We ran r²SCAN on Sc2InO (R-3m) and found that its ρ(300 K) is 17.1 uOhm cm.